DFT results

compound  case  theory  remark  result
a-HfO2 between two Ti3AlC(001) contacts  O atom (bonded to 3 Hf at 2.03 to 2.29 Å; 3.3 Å from the defect's centre; 4.4 Å into the amorphous HfO2 from the electrode's outer plane) at interstitial O (1.8 Å into the amorphous HfO2 from the electrode's outer plane) in a stack  PBEsol ΔSCF on r2SCAN geometries  atoms' shifts narrowly missed their lab check; one small model of the interface; the stack's own moments are left out  O 1s core-level shift relative to the same atom in the defect-free structure 0.31 eV; initial-state part of the defect-induced O 1s BE shift (same atom, with vs. without the defect) 0.29 eV; O 1s ΔBE, final-state part (with defect minus without, same atom) 0.02 eV
the aqueous cleavage of the Si-H bond of Si(SiH3)2F-H (a cluster model of silicon) by OH⁻ with N(CH3)4⁺  3 further explicit waters, etchant at 1 mol/L, its parts already together, associative path  PBE0-D3(BJ)/SMD//B3LYP-D4  this method missed its lab check  Gibbs free energy barrier at 25 °C (largest rise from the reactants or any preceding minimum) 36.9 kJ/mol; decadic logarithm of the Eyring–Polanyi rate per bond in s⁻¹ at 25 °C with the pre-formed etchant complex at 1 mol dm⁻³ 6.3
corundum (Al2O3)  Y atom occupying an Al lattice site complexed with an O interstitial, charge -1, spin 1/2, about C1 symmetry, nucleus: Al with 6 O at 1.84 to 2.04 Å, 1.9 Å from the atom with the most spin  r2SCAN on HSE06 geometries  this charge is never the stable one; the isotropic part lacks core polarization  a_iso(²⁷Al) -12.1 MHz; ²⁷Al anisotropic hyperfine constant b (A∥ = a + 2b) 0.67 MHz
clean GaAs(110)  N atom (in H3N2; bonded to 2 H and N, and to Ga of the surface) of the adsorbed product of the step N2H4 → NHNH2* + H* (N2H4 dissociates at a bond to H), coverage 0.74 per nm²  r2SCAN ΔSCF on r2SCAN+rVV10 geometries  its lab check passed, but had no case like this; the product may have lower forms  BE(N 1s) relative to E_vac of the surface prior to adsorption (single-line experimental calibration) 405.29 eV
P21/c phase of HfO2  clamped to the polar phase's (101) plane at +3% biaxial strain, in its own lowest orientation  DFT-PBEsol  not checked against measurements  ΔE relative to the polar Pca2_1 film -62.1 meV per formula unit
aluminum on Ru sites in the RuAl(110) / N-terminated TiN(111) coincidence interface  one antisite atom per 1.64 nm², matched at 13:21 surface cells, rotated by 11.3°, TiN strained by 1.7% and -1.2%  DFT-r2SCAN  this method missed its lab check; an idealized interface, with no sites tried inside the TiN; the host has moments that may be an artifact  per-antisite change in the ideal work of separation (Rice–Wang), TiN fracture surface, negative if embrittling -0.25 eV; change in W_sep per unit area, antisite on the TiN side after fracture -0.02 J/m²
reaction Rh(EtCp)(chd)* → Rh(chd)* + (EtCp)* on Rh(111) precovered with 1.3 (EtCp) per nm²  1.57 nm² cell, chd: 1,3-cyclohexadiene  r2SCAN+rVV10//rev-vdW-DF2  the same calculation in rev-vdW-DF2 missed its lab check on clean surfaces' barriers; the path may rise further; only an estimate, as no saddle converged; the slab's lower magnetic state isn't used  E_a from the adsorbed reactant 0.49 eV
wet-chemical oxidation of the Si-C bond in a SiOCH low-k dielectric (Si(OH)2F-CH3 cluster) by aqueous H2SO5  3 further explicit waters, etchant at 1 mol/L, its parts already together, multistep oxidation  r2SCAN-D4/SMD//B3LYP-D4  this method missed its lab check  complexation free energy at 25 °C (reactant complex minus separated reactants) 10.7 kJ/mol; ΔG(separated reactants → intermediate adduct) at 25 °C 56.6 kJ/mol; Gibbs energy of TS II relative to the separated reactants, C–O bond formation, Si–C bond cleavage, O–O bond cleavage and H transfer, 25 °C 87.6 kJ/mol; relative free energy of the product complex (PC) at 25 °C, with the sum of the isolated reactants set to zero -314.1 kJ/mol
three-N-backbonded Si dangling bond plus NH2 near the interface between Si3N4 and the polar faces of GaN  5.1 Å into the amorphous Si3N4 from interface 2, the N face, (000-1), of GaN against Si3N4  DFT-HSE06  one site in one model  total spin moment in charge state 0 0.00 Bohr magnetons
AlH2Cl* → AlHCl* + H* on the Al-terminated D0₂₃ ZrAl3(110) surface  -  harmonic transition-state theory on r2SCAN+rVV10//rev-vdW-DF2  the same calculation in rev-vdW-DF2 missed its lab check on barriers  base-10 logarithm of the forward reaction rate constant in s⁻¹ at 200 °C 9.4; base-10 logarithm of the forward reaction rate constant in s⁻¹ at 300 °C 10.1; base-10 logarithm of the forward reaction rate constant in s⁻¹ at 400 °C 10.7; log10 of the reverse rate coefficient in s⁻¹ per surface site at 300 °C, for unit coverages of the reacting species 11.6; base-10 logarithm of the reactive sticking coefficient at 300 °C 0.0
Sc at the Σ19 (116)[1-10] symmetric tilt grain boundary in bcc Mo  interstitial, 1.63 solute atoms per nm²  DFT-r2SCAN  -  nearest-neighbor Sc-Mo distance (shortest) 2.73 angstrom; Bader charge of the Sc solute 1.55 e; increase in normal expansion over the pure, solute-free grain boundary 0.23 angstrom
substitutional Cl on the Rh site at the Σ3 (111)[1-10] symmetric tilt grain boundary of CsCl-type RhAl  one solute atom per 0.61 nm²  DFT-r2SCAN  not checked against measurements  impurity segregation energy at the most favourable site with respect to a substitutional lattice site in bulk RhAl (negative = exothermic) -1.97 eV
MgZnO2 (Pmc21) with Ce on 3.12% of the Zn sites (6.6×10²⁰ cm⁻³)  ordered alloy, periodic array of neutral dopants, at the undoped r2SCAN lattice, no spin-orbit coupling  TASK on r2SCAN geometries  not checked against measurements  mean energy of the minority-spin Ce d level in the conduction band above the valence band edge 7.24 eV; E_min − E_VBM of the minority-spin Ce d level in the conduction band 7.10 eV; top of the minority-spin Ce d-derived conduction-band states, measured from the valence band maximum 7.38 eV; occupancy f of the Ce-d level in the CB (minority spin) 0.0 %; Ce weight of the minority-spin Ce d level in the CB 45 %
c-In2O3  Si atom occupying an In lattice site complexed with a Ti atom occupying an In lattice site, charge +2, on the In site with 6 O at 2.13 to 2.23 Å, atom: O with 1 Si at 1.69 Å and 2 In at 2.33 to 2.47 Å, 1.7 Å from the defect  DFT-r2SCAN  -  ground-state Bader charge of O -1.49 e; Δq_Bader(O) relative to the pristine bulk -0.20 e
amorphous multicomponent oxide with In, Ga and Zn cations in a mole ratio of 5:1:6  Zn atom (bonded to 4 O; 2.13 Å from the defect) at an O vacancy (charge +2; the missing O was bonded to 2 In and 2 Zn; nearest metals Zn at 2.1 Å, In at 2.2 Å, In at 2.3 Å, Zn at 2.4 Å and Zn at 3.2 Å)  DFT-r2SCAN  not checked against measurements; a learned potential made the glass; without the cell's charged background, about 0.2 eV higher per unit of positive charge; with the core hole its sign may differ  Zn 1s BE shift (initial state only) vs. mean Zn BE of the defect-free film 0.38 eV; defect-induced initial-state shift in the Zn 1s binding energy of the same atom 0.49 eV
clean bixbyite Y2O3(111) surface  Cl atom (bonded to 3 Y of the surface) of reacted HCl (split into Cl (on Y) and H (on O)), coverage 0.52 per nm²  r2SCAN on r2SCAN+rVV10 geometries  other products may be lower  Bader charge on Cl in the ground state -0.82 e; net Bader charge of the core-ionized chlorine atom, core-hole charge included -0.01 e; Bader electrons gained by the adsorbate upon core-hole creation (overestimates the charge transfer) 0.19